DFT results

When a free-standing (110) film of 8 cation layers cut from monoclinic (P21/c) ZrO2 (in-plane lattice relaxed, with areas as cut, bare) is calculated with HSE06 on r2SCAN+rVV10 geometries (remark: this method missed its lab check; the k-mesh can miss a band edge), the ionisation energy (from the bulk band edge, mean of both faces) is 6.82 eV.

When a free-standing HfO2 slab (parent phase: monoclinic P21/c, orientation: (001), cation layers: 4) (2 F in place of one O, substitution density 2 per 26 Å² on each surface) is calculated with r2SCAN+rVV10 (remark: not checked against measurements; the k-mesh can miss a band edge), the ionisation energy (mean of both faces) is 9.69 eV, the electron affinity (mean of both faces) is 4.85 eV and the theoretical band gap (counting any surface states) is 4.83 eV.